Simulation summary

formula & case & method & remark & result \\
\hline
a-SiO2 with an OH site density of 4.1 sites/nm² & reaction AlHMe2 → AlC2H6* + H* (AlHMe2 = hydridodimethylaluminium) at a full inhibitor layer of (dimethylamino)trimethylsilane (bound by SiMe3(NMe2) + H* → SiC3H9* + C2H7N; 2.8 per nm²), less one molecule per cell,, 10 Pa gas pressure, 1.45 nm² cell & transition-state theory on ωB97M-V//r2SCAN+rVV10 & not checked against measurements; one patch of a glass that a learned potential made; the slab has a lower form; with estimated vibrations & log10 of the rate constant from the adsorbed state in s⁻¹ at 250 °C 4.9 \\
a-HfO2 with an OH site density of 6.7 sites/nm² & tetrakis(dimethylamido)hafnium adsorbed on a full inhibitor layer of octylphosphonic acid (bound by OctPO3H2 + OH* → PC8H17O3* + H* + H2O; 5.0 per nm²), less one molecule per cell,, 10 Pa gas pressure, 1.19 nm² cell & transition-state theory on rev-vdW-DF2//r2SCAN+rVV10 & not checked against measurements; one patch of a glass that a learned potential made; the reference layer relaxed to a lower form; with estimated vibrations & log₁₀ of the equilibrium fractional surface coverage of the undissociated molecule at 250 °C, reactions excluded -9.6 \\
bare Ru(0001) surface & (cyclopentadienyl)tris(dimethylamido)hafnium adsorbed on a full inhibitor layer of benzenethiol (bound by PhSH → C6H5S* + ½ H2; 1.9 per nm²), less one molecule per cell,, 1.57 nm² surface unit cell & transition-state theory on optB88-vdW//r2SCAN+rVV10 & not checked against measurements; the inhibitors move aside, over an unknown barrier; with estimated vibrations & Arrhenius activation energy of molecular desorption at 250 °C 1.64 eV; log10 of the rate constant for non-dissociative desorption in s⁻¹ at 150 °C 4.2; log10 of the rate constant for non-dissociative desorption in s⁻¹ at 250 °C 8.0; log10 of the rate constant for non-dissociative desorption in s⁻¹ at 350 °C 10.5 \\
TiN(100) (clean surface) & reaction TiBr4 → TiBr3* + Br* at a full inhibitor layer of aniline (bound by aniline → C6H6N* + ½ H2; 4.5 per nm²), less one molecule per cell,, 10 Pa gas pressure, 1.78 nm² cell & transition-state theory on r2SCAN+rVV10 & not checked against measurements; from a constrained structure, not a true saddle; the top may be a constrained point on the way into the layer; with estimated vibrations & log₁₀ of the Arrhenius prefactor for the surface reaction starting from the adsorbed state, in s⁻¹, at 400 °C 12.4; log10 of the rate constant from the adsorbed state in s⁻¹ at 400 °C 9.0 \\
bare W(110) surface & (cyclopentadienyl)tris(dimethylamido)hafnium adsorbed on a full inhibitor layer of benzenethiol (bound by PhSH → C6H5S* + ½ H2; 2.0 per nm²), less one molecule per cell,, 1.48 nm² surface unit cell & rev-vdW-DF2//r2SCAN+rVV10 & not checked against measurements & E_ads of the molecule (negative = bound) -2.00 eV \\
bare Cu(111) surface & reaction HfCp(OMe)3 → Hf(C5H5)(OMe)2* + OMe* (HfCp(OMe)3 = (cyclopentadienyl)trimethoxohafnium) at a full inhibitor layer of acetic acid (bound by AcOH → C2H3O2* + ½ H2; 6.7 per nm²), 10 Pa gas pressure, 1.48 nm² cell & transition-state theory on rev-vdW-DF2//r2SCAN+rVV10 & not checked against measurements; an unconfirmed saddle; the inhibitors move aside, over an unknown barrier; with estimated vibrations & Arrhenius parameter Ea for the rate constant from the adsorbed state at 250 °C 2.24 eV; log10 of the rate constant from the adsorbed state in s⁻¹ at 250 °C -11.1; base-10 logarithm of the reverse rate coefficient in s⁻¹ at 250 °C -2.7; lg of the reactive collision probability at the surface at 250 °C -26.9 \\
bare C54-TiSi2(001) & reaction MoO2Cl2 → MoO2Cl* + Cl* at a full inhibitor layer of butylphosphonic acid (bound by BuPO3H2 → PC4H10O3* + H*; 3.8 per nm²), less one molecule per cell,, 1.57 nm² cell, gas at 10 Pa & transition-state theory on r2SCAN+rVV10 & not checked against measurements; from a constrained structure, not a true saddle; no saddle was found; the slab has a lower form; with estimated vibrations & lg of the reactive collision probability at the surface at 400 °C 0.0 \\
a-Al2O3 with an OH site density of 7.2 sites/nm² & reaction [C8H19O3P]* + Mo(CO)6 → [C8H19O3P]Mo(CO)5* + CO at a full inhibitor layer of octylphosphonic acid (bound by OctPO3H2 → OctPO3H2*; 4.5 per nm²), 10 Pa gas pressure, 1.11 nm² cell & transition-state theory on rev-vdW-DF2//r2SCAN+rVV10 & not checked against measurements; from a constrained structure, not a true saddle; one patch of a glass that a learned potential made; the reference layer relaxed to a lower form; the slab has a lower form; with estimated vibrations & Arrhenius parameter Ea for the rate constant from the adsorbed state at 250 °C 5.44 eV; log10 of the rate constant from the adsorbed state in s⁻¹ at 250 °C -40.2; lg of the reactive collision probability at the surface at 250 °C -53.5 \\
amorphous MoO3 with 4.1 OH·nm⁻² representing the native oxide on molybdenum, following the surface reaction O-H* + MoF6 → O-MoF5* + HF & H2 adsorbed, 1.46 nm² surface unit cell & transition-state theory on HSE06-D3(BJ)//r2SCAN+rVV10 & not checked against measurements; one patch of a glass that a learned potential made; the precursor's own reaction is doubtful & log10 of the rate constant for non-dissociative desorption in s⁻¹ at 150 °C 12.6; log10 of the rate constant for non-dissociative desorption in s⁻¹ at 250 °C 12.6; log10 of the rate constant for non-dissociative desorption in s⁻¹ at 350 °C 12.5; log10 of the rate constant for non-dissociative desorption in s⁻¹ at 450 °C 12.5 \\
amorphous Si3N4 surface with 4.3 NH2 nm⁻² and 4.3 NH nm⁻² & reaction N-H* + HfCl4 → N-HfCl3* + HCl at a full inhibitor layer of pinacolborane (bound by HBpin + H* → BC6H12O2* + H2; 1.7 per nm²), 10 Pa gas pressure, 1.16 nm² cell & transition-state theory on r2SCAN+rVV10 & not checked against measurements; its edge-sharing tetrahedra may be unusually reactive; one patch of a glass that a learned potential made; the separated products may be too high; the slab has a lower form; with estimated vibrations & Ea for desorption of the gaseous product (Arrhenius, 250 °C) 0.55 eV; log10(ν_des / s⁻¹) of the gaseous product at 250 °C 15.8; log10(k_des/s⁻¹) of the gaseous product at 250 °C 10.5 \\
wurtzite CoO(0001) with 5.7 bridging OH per nm² (a model of cobalt's native oxide) & reaction Ru(tmm)(CO)3 → Ru(tmm)(CO)2* + CO (Ru(tmm)(CO)3 = tricarbonyl(trimethylenemethane)ruthenium) at a full inhibitor layer of butylphosphonic acid (bound by BuPO3H2 → PC4H10O3* + H*; 2.8 per nm²), 1.40 nm² cell & optB88-vdW//r2SCAN+rVV10 & not checked against measurements; this method nearly closes the oxide's gap & ETS − E(separated reactants) 1.38 eV; activation barrier relative to the adsorbed state 2.24 eV; ETS(inhibited) − ETS(uninhibited), each at its best site 0.75 eV \\
clean c-TaN(100), distorted & reaction MoO2Cl2 → MoOCl2* + O* at a full inhibitor layer of aniline (bound by aniline → C6H6N* + ½ H2; 3.9 per nm²), 1.54 nm² surface unit cell & rev-vdW-DF2//r2SCAN+rVV10 & not checked against measurements; its electronic state is in doubt; other bonds change too; the ideal slab's distortion is peculiar to this cell & reaction energy with the products still adsorbed, referenced to the separated reactants -2.26 eV \\